DFT results

Crystal  Space group  System  Functional  Remark  Result
HfZrO4  Pc  N on O's site next to Y on Zr's site, polar orthorhombic phase, Hf and Zr in alternate (001) planes, charge +3, spin 1/2, on the O site with 1 Hf and 2 Zr at a mean 2.11 Å, about C1 symmetry, nucleus: O with 2 Hf at 2.06 to 2.36 Å and 2 Zr at 2.16 to 2.22 Å, 3.5 Å from the atom with the most spin  r2SCAN on HSE06 geometries  the sign means little, as η is near 1  quadrupole coupling eQVzz/h of ¹⁷O 1.01 MHz
α-As₂Se₃  -  Co_As center, on the 4e site with 3 Se neighbours at a mean 2.42 Å  r2SCAN+rVV10 with HSE06 band edges  this method missed its lab check on levels  zero phonon line (electron capture at charge 0) 1.30 eV; relaxation energy (electron capture at charge 0) 0.23 eV; mean phonon energy (electron capture at charge 0) 19 meV; lower bound on the Huang Rhys factor (electron capture at charge 0) 12.1; classical barrier to nonradiative capture (electron capture at charge 0) 1.21 eV; emission width at 300 K (electron capture at charge 0) 0.27 eV
C  Fd-3m  S on C's site, charge +1, spin 1/2, about C3v symmetry, nucleus: C with 3 C at 1.52 to 1.54 Å and 1 S at 1.69 Å, 1.69 Å from the atom with the most spin, mean of 3 alike  DD-PBE0 on HSE06 geometries  -  isotropic ¹³C hyperfine coupling a 54.0 MHz; axial ¹³C hyperfine coupling b (A∥ = a + 2b) 5.18 MHz; net spin on the atom (in its Voronoi cell) 0.053 electrons
Al(CH₃)₃* → Al(CH₃)₂* + CH₃* on ruthenium(101̄5) with a preadsorbed acac layer of 1.8 acac per nm²  -  1.69 nm² cell, acac: acetylacetonate  optB88-vdW//rev-vdW-DF2  the same calculation in rev-vdW-DF2 missed its lab check on clean surfaces' barriers  activation barrier from the adsorbed reactant 0.01 eV; energy of the transition state relative to the gas-phase reactant -2.57 eV
bare AlN (101̄0) substrate  -  surface Al atom (bonded to 3 N, and to B of the adsorbate; level with the adsorbate-free surface's top heavy atom) beside reacted B2H6 (rearranged), coverage 1.08 per nm²  PBEsol ΔSCF on r2SCAN+rVV10 geometries  its lab check passed, but had no case like this; other products may be lower  core-level Al 2p3/2 binding-energy shift (relative to the substrate's own line) 1.31 eV
Ge(111) terminated with one H per outermost Ge atom  -  etch step (*Ge)GeF3 + F(g) → *Ge• + GeF4(g) (F• breaking the last Ge-Ge back bond; once the site has reacted with 2 HF), 1.25 nm² cell  RPBE//r2SCAN+rVV10  not checked against measurements; its electronic state is in doubt  reaction energy (from the separated reactants to the separated products) -3.74 eV; reaction energy (from the separated reactants to the adsorbed products, before desorption) -3.54 eV; desorption energy of the gaseous product -0.20 eV
gas-phase dissociative ionization e⁻ + Cr(CO)4(NMe3) → Cr(CO)3(NMe3) + CO⁺ + 2 e⁻  -  -  r2SCAN-D4//ωB97X-D3(BJ)  not checked against measurements  thermochemical threshold energy at 0 K 15.47 eV
dangling bond on an As atom bonded to two Ga and one As, near the interface of Al₂O₃ deposited on the As-terminated GaAs(001) surface  -  1.6 Å into the GaAs from interface 2, the lower As-terminated (001) face of GaAs against Al2O3, total charge 0, reaction: As-H + H′2 → As-H′ + HH′  r2SCAN  one path at one site in one model; an end point may not be fully relaxed; not checked against measurements  energy of the initial state relative to the neutral passivated site alone and H2 in the gas 0.24 eV
the reaction Cu(hfac)(cod)(g) + [Al(N(CH3)2)3]2(g) → CuAl(s) + Al(N(CH3)2)2(hfac)(g) + cod(g) + 4 CH3NCH2(g) + 2 H2(g)  -  cod: 1,5-cyclooctadiene, hfac: hexafluoroacetylacetonate  rev-vdW-DF2  this method missed its lab check, putting depositions too far uphill  electronic reaction energy 5.38 eV; reaction free energy with each gas at 1 bar (200 °C) 0.00 eV; reaction free energy with each gas at 1 bar (300 °C) -0.96 eV; reaction free energy with each gas at 1 bar (400 °C) -1.91 eV
TaN  P6̄2m, No. 189  migration of the B interstitial, at rest B takes a site of N and pushes that atom out  PBEsol on rescaled r2SCAN geometries  not checked against measurements  migration barrier for diffusion along [001] (without zero-point energy) 2.98 eV; migration barrier for diffusion along [001] (with zero-point energy from r2SCAN) 2.96 eV
Mg3CdTe4  P-43m  interstitial Au, an ordered alloy  DD-RSH-CAM  -  distance from the Au atom to its nearest neighbour, Te (charge +1) 2.73 Å
AlH(CH₃)₂(ads) → Al(CH₃)₂(ads) + H(ads) on Al₃Ti(110) (Al termination, Br precoverage 8.6 nm⁻²)  -  1.4 nm² cell  r2SCAN+rVV10//rev-vdW-DF2  the same calculation in rev-vdW-DF2 missed its lab check on clean surfaces' barriers; the surface itself rearranges; the layer rearranges into a lower form than its reference; an adsorbed state may be short-lived; the layer has a lower arrangement that the search missed; counts from the reactant's rearranged layer; may include a further rebuilding of the surface; a lower path, on which other bonds change too, may exist  activation barrier from the adsorbed reactant 0.43 eV